Simulation summary

[HSE06 on r²SCAN geometries] titania [I4₁/amd], anatase, shearing (001) planes in the [010] direction, other stresses allowed to relax (remark: past the first instability in r2SCAN; on a coarse k-mesh that may miss the band edges): band gap (at r2SCAN's highest stress) = 4.25 eV